1. conversion of [SiO2(OH)2]²⁻ and C4H6O5 to [Si(C4H3O5)(OH)3]²⁻ and H2O in the aqueous phase, ligand, in any protonation state: L-malate: LC-ωPBE-D3(BJ)/SMD//B3LYP-D4 with no outer waters (remark: not checked against measurements, and ωB97M-V/SMD's mean absolute error on binding constants is 8.1 log units) decimal logarithm of the equilibrium constant K at 25 °C 25.2
2. the aqueous equilibrium [MoO2F2(OH)]⁻ + HF ⇌ [MoO2F3(H2O)]⁻: ωB97M-V/SMD//B3LYP-D4 with no outer waters (remark: not checked against measurements, and ωB97M-V/SMD's mean absolute error on binding constants is 8.1 log units) decimal logarithm of the equilibrium constant K at 25 °C 6.1, ΔG°_rxn(25 °C) -34.6 kJ mol⁻¹
3. the aqueous equilibrium [Hf(OH)6]²⁻ + H2O2 ⇌ [Hf(O2)(OH)4(H2O)]²⁻ + H2O, ligand, in any protonation state: peroxide: ωB97M-V/C-PCM//B3LYP-D4 with no outer waters (remark: not checked against measurements, and ωB97M-V/SMD's mean absolute error on binding constants is 8.1 log units) decimal logarithm of the equilibrium constant K at 25 °C 0.9
4. the aqueous equilibrium [WO3(OH)]⁻ + C4H6O6 ⇌ [WO2(C4H4O6)(OH)]⁻ + H2O, ligand, in any protonation state: L-tartrate: PBE0-D3(BJ)/SMD//B3LYP-D4 with 12 explicit outer waters (remark: not checked against measurements, and ωB97M-V/SMD's mean absolute error on binding constants is 1.8 log units) decimal logarithm of the equilibrium constant K at 25 °C 5.2